Calculated properties

CaCl8Hg3 (Cm) was studied in r2SCAN+rVV10, where its volume per atom equals 32.2 Å³/atom.
Within r2SCAN+rVV10, C11H15ClN2O3S (P-1) is found to have a conduction-band density-of-states effective mass of 6.4 m_0, a conduction band effective density of states Nc at room temperature of 4.1e+20 cm^-3, a CB1–CB2 separation of 0.15 eV, a hole eff. mass of 33 m_0, a valence band DOS mass of 15 m_0 and a hole effective density of states (Nv) at room temperature of 1.4e+21 cm^-3.